trigonal PtSeS (space group #156), carriers: electrons, per-atom: 0.1 by DFT (r2SCAN) => Tc at 0.1 e/atom electron doping (r2SCAN) 6.9 K, anisotropic Tc at a doping of 0.1 electrons per atom (r2SCAN) 7.1 K, e-ph coupling parameter for 0.1 excess electrons per atom using the r²SCAN functional 0.71, r2SCAN logarithmically averaged phonon energy ħω_log with 0.1 added electrons per atom 17.1 meV